DFT results

With DD-PBE0 on HSE06 geometries, we obtain for Cl on O's site next to Ta on Zr's site in monoclinic ZrO2 (P21/c) (charge +1, spin 1/2, on the O site with 3 Zr at a mean 2.09 Å, about C1 symmetry, nucleus: Cl with 1 Ta at 2.37 Å, 2 Zr at 2.45 to 2.61 Å and 3 O at 2.63 to 2.71 Å, part of the defect, 2.37 Å from the atom with the most spin) a quadrupole coupling eQVzz/h of ³⁵Cl of -13.5 MHz and a net spin on the atom (in its Voronoi cell) of 0.028 electrons.
Calculations on Cl on O's site next to Zn on Ga's site in beta-Ga2O3 (C2/m) (charge +1, spin 1/2, on the Ga site with 4 O at a mean 1.84 Å and the O site with 3 Ga at a mean 1.91 Å, about C1 symmetry, nucleus: Cl with 1 Zn at 2.31 Å and 2 Ga at 2.35 to 2.37 Å, part of the defect, 3.18 Å from the atom with the most spin) with r2SCAN on HSE06 geometries yield a quadrupole coupling eQVzz/h of ³⁵Cl of 13.3 MHz and a net spin on the atom (in its Voronoi cell) of 0.004 electrons.
Calculations on the gallium-chlorine pair (Ga_{Si}–Cl_{C}) in 4H-carborundum (4H polytype, charge -1, spin 1/2, on the hexagonal site of C and the hexagonal site of Si, about C1 symmetry, nucleus: Cl with 2 Si at 2.15 to 2.45 Å and 1 Ga at 2.32 Å, part of the defect, 2.45 Å from the atom with the most spin) with PBEsol on HSE06 geometries yield a quadrupole coupling eQVzz/h of ³⁵Cl of -16.3 MHz and a net spin on the atom (in its Voronoi cell) of 0.018 electrons.